Computed values

According to vdW-DF2, tricarbonyl(1,3-cyclohexadiene)ruthenium adsorbed on bare TiN(100) (molecular adsorption, coverage 0.86 nm⁻²) (remark: the same calculation in r2SCAN+rVV10 missed its lab check) has an adsorbate binding energy Eb (more negative = stronger binding) of -0.87 eV.